Sr<sub>2</sub>TeH<sub>2</sub> (space group I4/mmm, tetragonal) | DFT (r2SCAN) (remark: doubtful) | average electron effective mass: 0.42 mₑ
Mg<sub>2</sub>Ni<sub>3</sub>As (space group P6<sub>3</sub>/mmc, hexagonal) | HSEsol | theoretical electronic band gap: 0.0 eV
platinum(II) sulfide (PtS) (space group P4<sub>2</sub>/m, tetragonal), Ir replacing Pt (IrPt) (site 1 of 3), substitution level 1/16 | DFT (r2SCAN) | total spin moment m<sub>s</sub> of the cell: 1 μ_B | maximum local spin moment: 0.635 μ_B
Nb3PdS6 (space group R-3) | hybrid DFT (HSE06) | theoretical electronic band gap: 0.0 eV
Ni<sub>2</sub>AgIn<sub>2</sub> (space group P-3m1, trigonal) | hybrid DFT (HSE06) | theoretical electronic band gap: 0.0 eV
ScBi<sub>2</sub>SbTe<sub>6</sub> (space group Pm, monoclinic), free-standing 2D crystal, 1-layer | HISS | theoretical electronic band gap: 1.5 eV
MgGa<sub>2</sub>Al<sub>2</sub> (space group I4/mmm, tetragonal), neutral Al-on-Mg antisite defect (AlMg), 45 atoms per supercell | HSE12s (remark: doubtful) | D(E) averaged from about 0.4 eV below to about 0.4 eV above E<sub>F</sub>: 0.251 states/eV per atom
ScPtGaAl (space group Cmc2<sub>1</sub>, orthorhombic) | DFT (r2SCAN) | cell length a: 4.187 Å | unit-cell edge length b: 9.748 Å | cell parameter along the c axis: 6.679 Å | calculated density: 8.205 g/cm³ | average nearest-neighbour interatomic distance: 2.593 Å | separation of the closest pair of atoms: 2.527 Å